First-principles data

## alpha-cristobalite SiO$_{2}$ (101) surface, single silanol coverage 4.9 /nm², reaction O-AlMe2* + NH3 → O-AlMe(NH2)* + CH4 (co-reactant's ligand exchange; following O-H* + AlMe3 → O-AlMe2* + CH4; the grafted Al is bonded to one O and one OH of the surface), in-plane supercell area 1.63 nm²
transition-state theory on ωB97M-V//r2SCAN+rVV10 results
remark: r2SCAN+rVV10 missed its lab check on barriers
log10 of the number of barrier crossings per second per free site from the gas at 1 Torr, 300 °C: 1.6
log10 of the number of barrier crossings per second per free site from the gas at 1 Torr, 400 °C: 1.7
log k (base 10, s⁻¹) referenced to the adsorbed state, T = 100 °C: -1.3
log k (base 10, s⁻¹) referenced to the adsorbed state, T = 200 °C: 1.4
log k (base 10, s⁻¹) referenced to the adsorbed state, T = 300 °C: 3.1
log k (base 10, s⁻¹) referenced to the adsorbed state, T = 400 °C: 4.3

## otherwise H-passivated Si(001)-2×1 surface, reaction SiH3Cl(g) → SiH2Cl* + H* (dissociative adsorption; SiH2Cl goes to the Ge atom and H to the Si atom) at the two atoms of one dimer (bare Si and bare Ge), in-plane supercell area 2.36 nm²
transition-state theory on ωB97M-V//r2SCAN+rVV10 results
remark: r2SCAN+rVV10 missed its lab check on barriers
log10 of the number of barrier crossings per second per free site from the gas at 1 Torr, 400 °C: 2.8
log10 of the number of barrier crossings per second per free site from the gas at 1 Torr, 600 °C: 2.6
log10 of the number of barrier crossings per second per free site from the gas at 1 Torr, 800 °C: 2.5
log10 of the number of barrier crossings per second per free site from the gas at 1 Torr, 1000 °C: 2.5
log k (base 10, s⁻¹) referenced to the adsorbed state, T = 400 °C: 10.2
log k (base 10, s⁻¹) referenced to the adsorbed state, T = 600 °C: 10.7